Simulation summary

| Crystal | Symmetry | Theory | Result |
|---|---|---|---|
| triclinic V<sub>2</sub>Si<sub>2</sub>O<sub>7</sub> | P-1, #2 | r²SCAN+U | volume 10.8 Å³/atom |
| HfNbSn | I4/mmm | r²SCAN | Sn 5p electron count per atom (filled states) 3.0; normalized first moment of the occupied Sn 5p projected density of states about E<sub>F</sub> -2.99 eV |